Calculated properties

MgFe₃O₄ (No. 10)
functional: r2SCAN+U
largest atom-resolved magnetic moment: 3.43 μ_B
μ_0M: 0.00 T
magnetic energy difference ΔE = E_other − E_FM (lowest-energy other order): -52 meV per magnetic atom

Nb₂V₁₀Au₃Hg (No. 47)
functional: r2SCAN
largest atom-resolved magnetic moment: 1.55 μ_B
μ_0M: 0.00 T
magnitude of the spin polarization at the Fermi level: 0.00 %
magnetic energy difference ΔE = E_other − E_FM (lowest-energy other order): -83 meV per magnetic atom

NiFe₂SiO₆ (No. 2)
functional: r2SCAN+U
largest atom-resolved magnetic moment: 3.89 μ_B
magnetic energy difference ΔE = E_other − E_FM (lowest-energy other order): -128 meV per magnetic atom

Co5Cu3Be6 (P4/mmm)
functional: PBEsol
remark: the magnetic order is undecided
largest atom-resolved magnetic moment: 1.58 μ_B
μ_0M: 0.14 T
magnitude of the spin polarization at the Fermi level: 17 %
magnetic energy difference ΔE = E_other − E_FM (lowest-energy other order): 2 meV per magnetic atom

ScFe6Ga6 (Immm)
functional: r2SCAN
largest atom-resolved magnetic moment: 2.43 μ_B
μ_0M: 0.84 T
magnitude of the spin polarization at the Fermi level: 53 %
magnetic energy difference ΔE = E_other − E_FM (lowest-energy other order): 7 meV per magnetic atom

Mo2O5 (C2/c)
functional: r2SCAN+U
largest atom-resolved magnetic moment: 1.52 μ_B
μ_0M: 0.00 T
magnetic energy difference ΔE = E_other − E_FM (lowest-energy other order): -4 meV per magnetic atom

Cs₂Cm₂O₅ (No. 55)
functional: r2SCAN
largest atom-resolved magnetic moment: 5.67 μ_B
μ_0M: 0.76 T
magnitude of the spin polarization at the Fermi level: 100 %
magnetic energy difference ΔE = E_other − E_FM (lowest-energy other order): 5 meV per magnetic atom

Sc₂Mn₃Al₂B₃ (No. 12)
functional: r2SCAN
remark: the magnetic order is undecided
largest atom-resolved magnetic moment: 3.67 μ_B
μ_0M: 0.00 T
magnitude of the spin polarization at the Fermi level: 0.00 %
magnetic energy difference ΔE = E_other − E_FM (lowest-energy other order): 0.0 meV per magnetic atom

CuFeInO4 (P21/m)
functional: r2SCAN+U
largest atom-resolved magnetic moment: 3.78 μ_B
μ_0M: 0.00 T
magnetic energy difference ΔE = E_other − E_FM (lowest-energy other order): -74 meV per magnetic atom

FeZrF7 (Immm)
functional: r2SCAN+U+rVV10
largest atom-resolved magnetic moment: 4.09 μ_B
μ_0M: 0.00 T
magnetic energy difference ΔE = E_other − E_FM (lowest-energy other order): -49 meV per magnetic atom

vanadium(III) oxyfluoride (VOF) (No. 31)
functional: r2SCAN+U
largest atom-resolved magnetic moment: 1.52 μ_B
μ_0M: 0.71 T
magnetic energy difference ΔE = E_other − E_FM (lowest-energy other order): 4 meV per magnetic atom

Rb₂SrMn₄P₄ (No. 38)
functional: r2SCAN+rVV10
largest atom-resolved magnetic moment: 3.80 μ_B
μ_0M: 0.00 T
magnetic energy difference ΔE = E_other − E_FM (lowest-energy other order): -485 meV per magnetic atom

AuScTe₃ (No. 194)
functional: r2SCAN+rVV10
largest atom-resolved magnetic moment: 0.23 μ_B
μ_0M: 0.00 T
magnitude of the spin polarization at the Fermi level: 0.00 %
magnetic energy difference ΔE = E_other − E_FM (lowest-energy other order): -6 meV per magnetic atom

ZrV2O4 (P4122)
functional: r2SCAN+U
largest atom-resolved magnetic moment: 2.07 μ_B
μ_0M: 0.00 T
magnetic energy difference ΔE = E_other − E_FM (lowest-energy other order): -252 meV per magnetic atom

β-manganese monoboride
functional: r2SCAN
largest atom-resolved magnetic moment: 2.15 μ_B
μ_0M: 1.46 T
magnitude of the spin polarization at the Fermi level: 28 %
magnetic energy difference ΔE = E_other − E_FM (lowest-energy other order): 114 meV per magnetic atom
experiment: saturation moment per atom 0.96 μB (0 K)

CsPtAg (No. 131)
functional: r2SCAN
remark: the magnetic order is undecided
largest atom-resolved magnetic moment: 0.27 μ_B
μ_0M: 0.03 T
magnitude of the spin polarization at the Fermi level: 78 %
magnetic energy difference ΔE = E_other − E_FM (lowest-energy other order): 0.0 meV per magnetic atom

SrZnNiO₃ (No. 59)
functional: r2SCAN+U
largest atom-resolved magnetic moment: 1.63 μ_B
μ_0M: 0.00 T
magnetic energy difference ΔE = E_other − E_FM (lowest-energy other order): -28 meV per magnetic atom

RhRu₂O₆ (No. 12)
functional: r2SCAN
largest atom-resolved magnetic moment: 0.49 μ_B
μ_0M: 0.00 T
magnitude of the spin polarization at the Fermi level: 0.00 %
magnetic energy difference ΔE = E_other − E_FM (lowest-energy other order): -8 meV per magnetic atom

Li₂Fe₂Ru₂O₉ (No. 60)
functional: r2SCAN
largest atom-resolved magnetic moment: 3.66 μ_B
μ_0M: 0.00 T
magnetic energy difference ΔE = E_other − E_FM (lowest-energy other order): -339 meV per magnetic atom

Ta3Mn3C (P4/mmm)
functional: r2SCAN
largest atom-resolved magnetic moment: 1.99 μ_B
μ_0M: 0.40 T
magnitude of the spin polarization at the Fermi level: 3 %
magnetic energy difference ΔE = E_other − E_FM (lowest-energy other order): 84 meV per magnetic atom

Y2V2O7 (Fd-3m)
functional: r2SCAN+U
largest atom-resolved magnetic moment: 0.85 μ_B
μ_0M: 0.19 T
magnetic energy difference ΔE = E_other − E_FM (lowest-energy other order): 6 meV per magnetic atom

K₃BaNb₂As₄ (No. 8)
functional: r2SCAN
remark: the magnetic order is undecided
largest atom-resolved magnetic moment: 0.33 μ_B
μ_0M: 0.00 T
magnetic energy difference ΔE = E_other − E_FM (lowest-energy other order): -1 meV per magnetic atom

V₃As₂Se₃ (No. 12)
functional: r2SCAN+rVV10
largest atom-resolved magnetic moment: 1.85 μ_B
μ_0M: 0.00 T
magnitude of the spin polarization at the Fermi level: 0.00 %
magnetic energy difference ΔE = E_other − E_FM (lowest-energy other order): -50 meV per magnetic atom

FeIrPt2 (I4/mmm)
functional: r2SCAN
largest atom-resolved magnetic moment: 3.44 μ_B
μ_0M: 1.00 T
magnitude of the spin polarization at the Fermi level: 18 %
magnetic energy difference ΔE = E_other − E_FM (lowest-energy other order): 60 meV per magnetic atom

CaNiSi₂O₆ (No. 15)
functional: r2SCAN+U
largest atom-resolved magnetic moment: 1.73 μ_B
μ_0M: 0.00 T
magnetic energy difference ΔE = E_other − E_FM (lowest-energy other order): -2 meV per magnetic atom

Mn₂CoAl₂Ge (No. 123)
functional: r2SCAN
largest atom-resolved magnetic moment: 3.33 μ_B
μ_0M: 0.00 T
magnitude of the spin polarization at the Fermi level: 0.00 %
magnetic energy difference ΔE = E_other − E_FM (lowest-energy other order): -30.2 meV per magnetic atom

TbOsO₄ (No. 14)
functional: r2SCAN
remark: 4f moments left out
largest atom-resolved magnetic moment: 1.15 μ_B
μ_0M: 0.00 T
magnetic energy difference ΔE = E_other − E_FM (lowest-energy other order): -256 meV per magnetic atom

Zn10Fe3P11S36 (P1)
functional: r2SCAN+rVV10
largest atom-resolved magnetic moment: 3.29 μ_B
μ_0M: 0.03 T
magnetic energy difference ΔE = E_other − E_FM (lowest-energy other order): -192 meV per magnetic atom

LaMn₂PN (No. 63)
functional: r2SCAN
largest atom-resolved magnetic moment: 3.05 μ_B
μ_0M: 0.00 T
magnitude of the spin polarization at the Fermi level: 0.00 %
magnetic energy difference ΔE = E_other − E_FM (lowest-energy other order): -284 meV per magnetic atom

TaFe₂As₃ (No. 187)
functional: r2SCAN+rVV10
largest atom-resolved magnetic moment: 2.42 μ_B
μ_0M: 0.00 T
magnitude of the spin polarization at the Fermi level: 0.00 %
magnetic energy difference ΔE = E_other − E_FM (lowest-energy other order): -72 meV per magnetic atom

KCoO2 (I-42d)
functional: HSE06
largest atom-resolved magnetic moment: 2.84 μ_B
μ_0M: 0.00 T
magnetic energy difference ΔE = E_other − E_FM (lowest-energy other order): -285 meV per magnetic atom

B20 MnSi (P213)
functional: r2SCAN
largest atom-resolved magnetic moment: 2.19 μ_B
μ_0M: 1.00 T
magnitude of the spin polarization at the Fermi level: 67 %
magnetic energy difference ΔE = E_other − E_FM (lowest-energy other order): 59 meV per magnetic atom
experiment: ordered moment 0.4 μB (B20, for Mn, approximate, helical ordered state), saturation magnetisation 0.205 T (B20, bulk)